crystal & space group & system & functional & near-Fermi-level density of states (DOS, window half-width ≈ 0.2 eV) [states/eV per atom] \\
\hline
hcp Re & P63/mmc & (11-20) surface, 8.3 Å film & r2SCAN+SOC & 0.736 \\